Simulation summary

dissociation of adsorbed BHCl into adsorbed BCl and H on Mo(321) by RPBE//rev-vdW-DF2 => forward barrier E_a,fwd, referenced to the adsorbed reactant 0.28 eV
reaction Ir(EtCp)(chd)* → Ir(cyclo[CH2CHCHCHCHCH])(EtCp)* + H* on Ir(211), chd: 1,3-cyclohexadiene by r2SCAN+rVV10//rev-vdW-DF2 (remark: the same calculation in rev-vdW-DF2 missed its lab check; DFT didn't follow the whole path) => forward barrier E_a,fwd, referenced to the adsorbed reactant 0.15 eV, transition-state energy referenced to the vapor-phase reactant -5.53 eV
the reaction Ru(cyclo[CCHCHCHCH])* → Ru* + cyclo[CCHCHCHCH]* on Ru(10-15) by optB88-vdW//rev-vdW-DF2 (remark: the same calculation in rev-vdW-DF2 missed its lab check) => forward barrier E_a,fwd, referenced to the adsorbed reactant 0.87 eV
reaction Rh(EtCp)(chd)* → Rh(chd)* + (EtCp)* on Rh(211), chd: 1,3-cyclohexadiene by optB88-vdW//rev-vdW-DF2 (remark: the same calculation in rev-vdW-DF2 missed its lab check; DFT didn't follow the whole path; the saddle is mainly another motion than the bond's breaking) => forward barrier E_a,fwd, referenced to the adsorbed reactant 0.09 eV, transition-state energy referenced to the vapor-phase reactant -3.47 eV